First-principles data

DFT-r2SCAN run on Rh2Pt8Ag (C2/m, No. 12) finished: mean Bader charge on rhodium atoms = 0.28 e, mean Bader charge on platinum atoms = -0.11 e, mean Bader charge on silver atoms = 0.31 e
DFT-r2SCAN run on MgCr2SnSe6 (R3, No. 146) finished: mean Bader charge on magnesium atoms = 1.67 e, mean Bader charge on chromium atoms = 1.28 e, mean Bader charge on tin atoms = 1.39 e, mean Bader charge on selenium atoms = -0.94 e
DFT-r2SCAN run on Gd2RuGa6 (Fm-3m, No. 225) finished: mean Bader charge on gadolinium atoms = 1.48 e, mean Bader charge on ruthenium atoms = -0.78 e, mean Bader charge on gallium atoms = -0.36 e
DFT-r2SCAN run on Ba3H5Br (Cmcm) finished: mean Bader charge on barium atoms = 1.45 e, mean Bader charge on hydrogen atoms = -0.71 e, mean Bader charge on bromine atoms = -0.82 e
r2SCAN+U run on UAm3O7 (Cmcm, No. 63) finished: mean Bader charge on uranium atoms = 2.76 e, mean Bader charge on americium atoms = 2.09 e, mean Bader charge on oxygen atoms = -1.29 e
DFT-r2SCAN run on Ag2Ga3 (C2/c, No. 15) finished: mean Bader charge on silver atoms = -0.25 e, mean Bader charge on gallium atoms = 0.17 e
r2SCAN+rVV10 run on C11H14N4O9 (P21, No. 4) finished: mean Bader charge on carbon atoms = 0.37 e, mean Bader charge on hydrogen atoms = 0.20 e, mean Bader charge on oxygen atoms = -0.74 e, mean Bader charge on nitrogen atoms = -0.03 e
r2SCAN+U+rVV10 run on Cs2PbMnCl6 (Fm-3m, No. 225) finished: mean Bader charge on cesium atoms = 0.89 e, mean Bader charge on lead atoms = 1.33 e, mean Bader charge on manganese atoms = 1.46 e, mean Bader charge on chlorine atoms = -0.76 e
DFT-r2SCAN run on MgRuSn (I4mm, No. 107) finished: mean Bader charge on magnesium atoms = 1.59 e, mean Bader charge on ruthenium atoms = -1.37 e, mean Bader charge on tin atoms = -0.22 e
r2SCAN+rVV10 run on Ce4N2Te2Se (C2/m, No. 12) finished: mean Bader charge on cerium atoms = 1.76 e, mean Bader charge on nitrogen atoms = -1.62 e, mean Bader charge on tellurium atoms = -1.24 e, mean Bader charge on selenium atoms = -1.30 e
DFT-r2SCAN run on CaLaGa2 (Amm2, No. 38) finished: mean Bader charge on calcium atoms = 1.35 e, mean Bader charge on lanthanum atoms = 1.29 e, mean Bader charge on gallium atoms = -1.32 e
DFT-r2SCAN run on TmPS (Pnma, No. 62) finished: mean Bader charge on thulium atoms = 1.90 e, mean Bader charge on phosphorus atoms = -0.58 e, mean Bader charge on sulfur atoms = -1.32 e
DFT-r2SCAN run on La8NiAg2 (C2/m, No. 12) finished: mean Bader charge on lanthanum atoms = 0.66 e, mean Bader charge on nickel atoms = -1.81 e, mean Bader charge on silver atoms = -1.72 e
DFT-r2SCAN run on UPdAs2 (P4/nmm, No. 129) finished: mean Bader charge on uranium atoms = 1.65 e, mean Bader charge on palladium atoms = -0.29 e, mean Bader charge on arsenic atoms = -0.68 e
DFT-r2SCAN run on VCrMnSi (F-43m) finished: mean Bader charge on vanadium atoms = 0.78 e, mean Bader charge on chromium atoms = 0.22 e, mean Bader charge on manganese atoms = -0.25 e, mean Bader charge on silicon atoms = -0.75 e
DFT-r2SCAN run on BaCuAlP2 (Cmme) finished: mean Bader charge on barium atoms = 1.42 e, mean Bader charge on copper atoms = 0.13 e, mean Bader charge on aluminum atoms = 2.15 e, mean Bader charge on phosphorus atoms = -1.85 e
r2SCAN+U run on Ni2P5O15 (P2/c) finished: mean Bader charge on nickel atoms = 1.58 e, mean Bader charge on phosphorus atoms = 3.89 e, mean Bader charge on oxygen atoms = -1.51 e
DFT-r2SCAN run on Fe3Co (Cmmm) finished: mean Bader charge on iron atoms = 0.09 e, mean Bader charge on cobalt atoms = -0.26 e
r2SCAN+U run on MnF3 (P321, No. 150) finished: mean Bader charge on manganese atoms = 2.08 e, mean Bader charge on fluorine atoms = -0.69 e
DFT-r2SCAN run on Ti2SnS (R3m) finished: mean Bader charge on titanium atoms = 1.29 e, mean Bader charge on tin atoms = -0.90 e, mean Bader charge on sulfur atoms = -1.68 e
r2SCAN+rVV10 run on Rb2PuZrTe4 (P2/m) finished: mean Bader charge on rubidium atoms = 0.77 e, mean Bader charge on plutonium atoms = 1.51 e, mean Bader charge on zirconium atoms = 1.73 e, mean Bader charge on tellurium atoms = -1.19 e
r2SCAN+rVV10 run on C10H18N2NiO8 (P21/c) finished: mean Bader charge on nitrogen atoms = -1.31 e, mean Bader charge on hydrogen atoms = 0.20 e, mean Bader charge on nickel atoms = 1.39 e, mean Bader charge on carbon atoms = 0.77 e, mean Bader charge on oxygen atoms = -1.25 e
r2SCAN+rVV10 run on C3S2Cl4 (P21/c, No. 14) finished: mean Bader charge on carbon atoms = 0.03 e, mean Bader charge on sulfur atoms = 0.45 e, mean Bader charge on chlorine atoms = -0.24 e
DFT-r2SCAN run on Ba2OsN4 (P21/m, No. 11) finished: mean Bader charge on barium atoms = 1.52 e, mean Bader charge on osmium atoms = 1.94 e, mean Bader charge on nitrogen atoms = -1.25 e
DFT-r2SCAN run on Y6MgZn (I4/mmm, No. 139) finished: mean Bader charge on magnesium atoms = -0.79 e, mean Bader charge on zinc atoms = -1.82 e
DFT-r2SCAN run on Ag (R-3m, No. 166) finished: mean Bader charge on silver atoms = 0.00 e
DFT-r2SCAN run on Eu4Mg3H14 (P-62m, No. 189) finished: mean Bader charge on europium atoms = 1.44 e, mean Bader charge on magnesium atoms = 1.67 e, mean Bader charge on hydrogen atoms = -0.77 e
DFT-r2SCAN run on Y2Pt3Si5 (Ibam, No. 72) finished: mean Bader charge on yttrium atoms = 1.76 e, mean Bader charge on platinum atoms = -1.97 e, mean Bader charge on silicon atoms = 0.48 e
DFT-r2SCAN run on Sr3In2Sn4 (C2/m, No. 12) finished: mean Bader charge on strontium atoms = 1.38 e, mean Bader charge on indium atoms = -0.14 e, mean Bader charge on tin atoms = -0.96 e
DFT-r2SCAN run on Sc4RuRh2Sn (R-3m, No. 166) finished: mean Bader charge on scandium atoms = 1.52 e, mean Bader charge on ruthenium atoms = -1.62 e, mean Bader charge on rhodium atoms = -1.66 e, mean Bader charge on tin atoms = -1.14 e
DFT-r2SCAN run on BaLaAu2 (P21/m, No. 11) finished: mean Bader charge on barium atoms = 1.18 e, mean Bader charge on lanthanum atoms = 1.48 e, mean Bader charge on gold atoms = -1.33 e
DFT-r2SCAN run on V5CrGe2 (P-4m2, No. 115) finished: mean Bader charge on vanadium atoms = 0.53 e, mean Bader charge on chromium atoms = 0.03 e, mean Bader charge on germanium atoms = -1.34 e